Computed values

We ran HSE06-D3(BJ)//r2SCAN+rVV10 on the reaction Hf* + 4 F* + 2 HI(g) → Hf vacancy + HfF2I2(g) + 2 HF(g) at a top Hf atom (originally bonded to 6 F) on (100)-oriented HfF₄ surface (A = 1.52 nm² per surface cell) (remark: r2SCAN+rVV10 missed its lab check on which materials etch) and found that its energy of the overall reaction per atom removed is 3.67 eV. When the reaction Al* + 3 F* + SiI4(g) → Al vacancy + AlF2I(g) + SiFI3(g) at a top Al atom (originally bonded to 5 F) on amorphous form of AlF₃ (A = 1.39 nm² per surface cell) is calculated with rev-vdW-DF2//r2SCAN+rVV10 (remark: r2SCAN+rVV10 missed its lab check on which materials etch; one site of one small amorphous model), the energy of the overall reaction per atom removed is 3.53 eV. When the reaction Zr* + 4 F* + 2 HCl(g) → Zr vacancy + ZrF2Cl2(g) + 2 HF(g) at a top Zr atom (originally bonded to 6 F) on amorphous form of ZrF₄ (A = 1.39 nm² per surface cell) is calculated with ωB97M-V//r2SCAN+rVV10 (remark: r2SCAN+rVV10 missed its lab check on which materials etch; one site of one small amorphous model), the energy of the overall reaction per atom removed is 3.41 eV. We ran ωB97M-V//r2SCAN+rVV10 on the reaction Ga* + 3 F* + C2H6(g) → Ga vacancy + GaF2(C2H5)(g) + HF(g) at a top Ga atom (originally bonded to 3 F and 2 O) on (010) surface of fluorinated β-Ga₂O₃, 11.6 F atoms/nm² (A = 1.37 nm² per surface cell) (remark: r2SCAN+rVV10 missed its lab check on which materials etch; the surface is metastable, as it has a lower form) and found that its energy of the overall reaction per atom removed is 5.44 eV. We ran HSE06-D3(BJ)//r2SCAN+rVV10 on the reaction La* + 3 F* + SiI4(g) → La vacancy + LaF2I(g) + SiFI3(g) at a top La atom (originally bonded to 9 F) on LaF3(0001) (1.33 nm² cell) (remark: r2SCAN+rVV10 missed its lab check on which materials etch) and found that its energy of the overall reaction per atom removed is 5.38 eV. We ran RPBE//r2SCAN+rVV10 on the reaction Ti* + 4 F* + 2 Hhfac(g) → Ti vacancy + TiF2(hfac)2(g) + 2 HF(g) at a top Ti atom (originally bonded to 4 O and 2 F) on fluorinated anatase TiO₂ (101) slab with 10.3 F atoms per square nanometre (A = 1.16 nm² per surface cell) (remark: r2SCAN+rVV10 missed its lab check on which materials etch) and found that its energy of the overall reaction per atom removed is 1.98 eV. When the reaction Al* + 3 F* + 2 NH3(g) → Al vacancy + AlF3(NH3)2(g) at a top Al atom (originally bonded to 4 F and 2 O) on amorphous form of AlOF (restructured surface, 1.39 nm² supercell) is calculated with ωB97M-V//r2SCAN+rVV10 (remark: not checked against measurements; one site of one small amorphous model), the energy of the overall reaction per atom removed is 2.68 eV. When the reaction Mg* + 2 Hhfac(g) → Mg vacancy holding 2 H + Mg(hfac)2(g) at a top Mg atom (originally bonded to 5 O) on clean MgO(100) (A = 1.41 nm² per surface cell) is calculated with RPBE//r2SCAN+rVV10 (remark: r2SCAN+rVV10 missed its lab check on which materials etch), the energy of the overall reaction per atom removed is -0.34 eV.